DFT results

compound  space group  method  electron momentum scattering time [fs]  μn from full matrix elements, maximum over axes [cm2/V·s]  n-type Seebeck coefficient magnitude predicted by that model for 10¹⁸ carriers/cm³ [μV K⁻¹]  HSE06 electron DOS effective mass [m0]  basal-plane electron mobility (tetragonal, trigonal or hexagonal crystal) [cm2/V·s]  μw (n-type) [cm2/V·s]
TlHoTe2  R-3m  PBEsol, with HSE06's band energies  13  45  600  2.65  45  160